{"formula": "lanthanum chromium phosphide (LaCr₂P₂)", "sg": "I4/mmm, No. 139", "xc": "PET-OMat-S (machine-learned potential)", "polycrystalline shear modulus in the Voigt-Reuss-Hill approximation [GPa]": 54.24, "E_VRH [GPa]": 133.0, "C11 [GPa]": 144.9, "C12 [GPa]": 56.95, "C13 [GPa]": 54.37, "C33 [GPa]": 112.3}
{"formula": "aluminum niobium oxide (AlNbO₄)", "sg": "P2, No. 3", "xc": "MACE-MPA-0 (machine-learned potential)", "polycrystalline shear modulus in the Voigt-Reuss-Hill approximation [GPa]": 13.06, "E_VRH [GPa]": 31.49, "ν_VRH": 0.205}